Q: What does PBEsol (partly with r²SCAN force constants) + T-matrix and Boltzmann transport give for a Pd_In center in c-diindium trioxide (indium site of S6 point symmetry, charge q = +1, scattering from mobile carriers omitted, [defect] = 1 × 10²⁶ m⁻³) (remark: the same calculation in r2SCAN missed its lab check on dopants that give free carriers)?
A: The mode-averaged phonon scattering rate at 0.5 THz due solely to defect-induced mass disorder is 9.1e-05 ns⁻¹, the mode-averaged phonon scattering rate at 1 THz due solely to defect-induced mass disorder is 0.0015 ns⁻¹, the mode-averaged phonon scattering rate at 1.5 THz due solely to defect-induced mass disorder is 0.0084 ns⁻¹, the mode-averaged phonon scattering rate at 2 THz due solely to defect-induced mass disorder is 0.033 ns⁻¹, the mode-averaged phonon scattering rate at 3 THz due solely to defect-induced mass disorder is 0.61 ns⁻¹ and the mode-averaged phonon scattering rate at 4 THz due solely to defect-induced mass disorder is 0.60 ns⁻¹.

Q: What does LAK on r²SCAN geometries give for an In atom (neighbours O at 2.03, 2.14 and 2.27 Å; H at 1.94 Å; nearest metal In at 2.99 Å; 1.79 Å from the defect) at an O vacancy holding one H (charge 0; as H on metal; the missing O was bonded to 2 In and 2 Zn; nearest metals In at 1.8 Å, In at 2.2 Å, Zn at 2.3 Å, Zn at 2.5 Å and Ga at 4.0 Å) in amorphous InGaZnO4 of low density (5.24 g/cm³) (remark: not checked against measurements; a learned potential made the glass; the isotropic part lacks core polarization; this form is never the stable one in HSE06)?
A: The Fermi contact term for ¹¹⁵In is 877 MHz, the principal hyperfine parameter Aii of ¹¹⁵In (smallest in magnitude) is 841 MHz, the ¹¹⁵In hyperfine coupling tensor principal component (intermediate in magnitude) is 855 MHz and the largest-magnitude eigenvalue of the In-115 hyperfine matrix is 935 MHz.

Task: estimate the RPBE result for the hcp Ru(0001) / about 10 Å of melt-quenched Ta / hcp Ru(0001) junction (the lowest in energy of 3 small samples, listed from the bottom up, close-packed rows parallel) (remark: the same calculation in r2SCAN missed its lab check; a learned potential made the glass; the parted faces rebuild).
Answer: relaxed separation work at the cut weakest under rigid separation 3.74 J m⁻²

Task: estimate the r²SCAN+rVV10 result for a free-standing (100) film of 8 cation layers cut from tetragonal (P42/nmc) HfO2 (indexed on a 3.6 × 3.6 × 5.2 Å cell, with 1 × (3 O replaced by 2 N) on each face per 37 Å² cell) (remark: not checked against measurements; it may have no barrier to the lower form; rough, as the bare film leaves this phase; only metastable).
Answer: ΔE_rxn for the bare film reacting with NH3 to release H2O, per 3 O exchanged for 2 N (negative = exothermic) 5.199 eV

Task: estimate the RPBE//rev-vdW-DF2 result for the elementary step Al(CH3)2Cl2* + RuCl(CO)3* → Ru(CH3)Cl(CO)3* + Al(CH3)Cl2* on Al-terminated RuAl(100).
Answer: activation barrier from reactants adsorbed at infinite separation 1.89 eV

Q: What does HSE06 on r²SCAN+rVV10 geometries give for Hf0.5Zr0.5O2 in the antipolar Pbca structure with a cation-site Te doping level of 6.25% (zero external stress, random alloy modelled by one Hf15Zr15Te2O64 SQS) (remark: not checked against measurements)?
A: The energy relative to the polar o-phase (Pca2_1) is 0.6 meV per formula unit.

Task: estimate the HSE06-D3(BJ)//r²SCAN+rVV10 result for the reaction N-AlCl2* + NH3 → N-AlCl(NH2)* + HCl (co-reactant's ligand exchange; following N-H* + AlCl3 → N-AlCl2* + HCl; the grafted Al is bonded to one N and two NH2 of the surface) on β-Si3N4(0001) with 6.0 NH2 and 6.0 NH per nm² (1.50 nm² cell) (remark: r2SCAN+rVV10 missed its lab check on barriers).
Answer: activation barrier from an intermediate 0.81 eV, saddle-point energy relative to the separated reactants 0.35 eV, reverse barrier from an intermediate 0.86 eV and overall activation energy, largest rise from any state to a later one, with desorption included 1.80 eV

Task: estimate the rev-vdW-DF2 result for Nb(CH3)3Cl adsorbed on Si-terminated NbSi2(10-12) (remark: some starts fell apart, so it may be short-lived).
Answer: net adsorbate charge (Bader partitioning of the electron density) -0.87 e, work function shift on adsorption at 1 adsorbate per 1.53 nm² -0.41 eV and highest harmonic vibrational frequency of the adsorbate 3015 1/cm

Task: estimate the HSE06 on r²SCAN geometries result for an O atom (bonded to 4 In; 3.55 Å from the defect) at interstitial H (charge +1; as a hydroxyl; nearest metals Ga at 2.4 Å, In at 2.5 Å, Ga at 2.5 Å, In at 2.6 Å and In at 3.3 Å) in amorphous In-Ga oxide (In:Ga = 3:1) (remark: such values missed their lab check; a learned potential made the glass).
Answer: electric quadrupole coupling constant C_Q of the O-17 nucleus 2.92 MHz

Task: estimate the r²SCAN+rVV10 result for antipolar orthorhombic (Pbca) ZrO2 doped with 3.12 cat.% Sr, charge-compensated by oxygen vacancies on 1.56% of the O sites (zero external stress, random alloy modelled by one Zr31SrO63 SQS).
Answer: effective coordination number of Sr 6.3, average length of bonds to Sr 2.454 Å, effective coordination number of Zr 6.7, average length of bonds to Zr 2.145 Å, effective coordination number of O 3.4 and average length of bonds to O 2.145 Å

Q: What does ωB97M-V//ωB97X-D3(BJ) give for the gas-phase dissociative electron attachment e⁻ + AlCl(NH2)2 → Al(NH2)2⁻ + Cl (remark: not checked against measurements)?
A: The thermochemical threshold Eth(0 K) is 4.24 eV.

Task: estimate the LAK on r²SCAN geometries result for an O atom (bonded to 1 In and 3 Zn; 3.58 Å from the defect) at an O vacancy (charge 0; the missing O was bonded to 1 In and 3 Zn; nearest metals In at 1.3 Å, Zn at 1.7 Å, Zn at 2.4 Å, Zn at 2.6 Å and Zn at 3.5 Å) in amorphous indium zinc oxide with an atomic In:Zn ratio of 1:2 (remark: such values missed their lab check; a learned potential made the glass).
Answer: electric quadrupole coupling constant C_Q of the O-17 nucleus 2.48 MHz